Computed values

Crystal; Case; Method; Remark; Result
gas-phase dissociative electron attachment e⁻ + AcOEt → OEt + CH3CO⁻; parent molecule: ethyl acetate; B2GP-PLYP-D3(BJ)//ωB97X-D3(BJ); "not checked against measurements; a structure keeps a stray imaginary mode"; minimum energy thermochemically required for the reaction at 0 K 3.86 eV
wurtzite GaN with 8.33% B on the cation sublattice; (0001) film at 0% biaxial strain, one quasi-random Ga44B4N48 cell, single domain; r²SCAN+rVV10; not checked against measurements; "piezoelectric coefficient e33 0.60 C/m²; piezoelectric coefficient e31 -0.39 C/m²; piezoelectric coefficient e15 -0.26 C/m²; piezoelectric stress constant e31,f of a clamped thin film -0.53 C/m²"
O vacancy near the amorphous Al2O3/β-Ga2O3(-201) interface; 2.6 Å into the amorphous Al2O3 from interface 2, at a site bonded to 3 Al, Fermi level at the VBM of β-Ga2O3, against O2 molecules; HISS; "one site in one model; not checked against measurements"; "defect formation energy in charge state +1 2.70 eV; defect formation energy in charge state 0 6.90 eV"
gaseous CuCp(PH3); name: (cyclopentadienyl)(phosphine)copper; PBE0-D3(BJ)//ωB97X-D3(BJ); not checked against measurements; "vertical ionisation energy (VIE) 7.31 eV; adiabatic IP 7.13 eV"